DFT results

With optB88-vdW, we obtain for the Ba-Hg-Ga compound Ba$_2$Hg$_3$Ga (Pmm2, #25) (remark: doubtful) a density of states N(E) averaged over approximately E$_F$ ± 0.2 eV of 0.573 states/eV per atom.
Calculations on Sc$_2$AsTe (P6$_3$/mmc, #194) with DFT-r2SCAN yield an a of 3.977 Å, a lattice constant c of 13.35 Å, a mass per unit volume of 5.314 g/cm³, an average nearest-neighbor distance of 2.775 Å, a shortest bond length from Te to its first coordination sphere of 2.983 Å and a distance from Te to its farthest first-shell neighbor of 2.983 Å.
Calculations on magnesium cadmium zinc oxide (Mg$_2$Cd$_3$ZnO$_6$) (C2, #5) with DFT (LDA) yield a calculated smallest valence-to-conduction band gap at the same k-point of 0.955 eV.
With DFT-PBEsol, we obtain for SrCaNCl (R3m, #160) an a of 3.726 Å, a lattice constant c of 20.30 Å, a mass per unit volume of 3.617 g/cm³, an average nearest-neighbor distance of 2.603 Å and a mean Ca–neighbor distance (3 nearest neighbors) of 2.462 Å.